compound; system; functional; remark; energy of the segregated solute minus that at its most stable site in bulk Cu [eV]
O GB diffusion, Σ5 (001) twist boundary in fcc Cu; -; PBEsol; the same calculation in r2SCAN missed its lab check; -0.89
Zn diffusion along the coincidence interface of Cu(111) with C-terminated 3C-SiC(-1-1-1); coincidence-site match of 13:9 surface cells, θ = 13.9°, SiC strain -1.4%, -1.4%; r2SCAN; "this method missed its lab check; an idealized interface"; -0.07